First-principles data

HISS run on CdMg2O4Zn (Cm) finished: computed band gap = 3.63 eV
GGA-PBEsol run on AsCrHf (P31m), Mo at the Cr position (Mo_Cr), 1 in 9 finished: average DOS within approximately ±0.4 eV of the Fermi level = 0.715 states/eV per atom
GGA-PBEsol run on KRbCdCl2Br2 (Cmcm) finished: formation energy from the elements = -1.58 eV per atom
GGA-PBEsol run on Pd15SeTe16 (P-3m1) finished: average DOS within approximately ±0.4 eV of the Fermi level = 0.518 states/eV per atom